LDA run on BaCdNaSb [P-43m] (remark: doubtful: it includes the strain energy of another functional's geometry) finished: total energy with respect to the F-43m-ordered phase = 97.08 meV/atom
HSE06 run on Ba2MgSeO6 [Fm-3m], -2.4% biaxial strain in the (001) plane finished: calculated lowest direct band-gap energy E_dir = 2.670 eV, median of the energy distribution of optical transitions = 11.59 eV